We ran vdW-DF3-opt2 on Cs₂NaP in #194 and found that its energy of formation is -0.31 eV per atom.

When GaCdBi₂ in #225 is calculated with HSE12s+SOC, the lowest optical phonon at the zone centre (negative if imaginary) is 58.35 cm⁻¹.